Calculated properties

[MS-B86bl] AuSrAs (112̄0) surface (P6̄m2), 8.8 Å slab (remark: doubtful: it includes the strain energy of another functional's geometry): surface energy = 0.71 J/m²
[hybrid DFT (HSE06)] La₂RbCsO₄ (112̄0) surface (P6̄m2), 5.6 Å slab: surface energy = 0.71 J/m²
[MACE-MPA-0 (machine-learned potential)] HfSc₂B₆ (101̄0) surface (P6/mmm), 4.7 Å slab: surface energy = 2.64 J/m²
[DFT (r2SCAN)] TaTi (010) surface (Cmmm), 8.0 Å slab: surface energy = 1.58 J/m²
[MACE-MPA-0 (machine-learned potential)] RuNiCaGe₂ (100) surface (I4̄m2), 4.0 Å slab: surface energy = 1.26 J/m²
[BLYP] Zr3CP (Cmcm), (100) surface, 6.9 Å film (remark: doubtful: it includes the strain energy of another functional's geometry): surface energy = 2.01 J/m²
[PET-OMAD-S (machine-learned potential)] Mo₂V₉ (110) surface (C2/m), 7.9 Å slab: surface energy = 2.84 J/m²
[HISS] SnNbY (100) surface (P4/nmm), 8.3 Å slab (remark: doubtful: it includes the strain energy of another functional's geometry): surface energy = 1.59 J/m²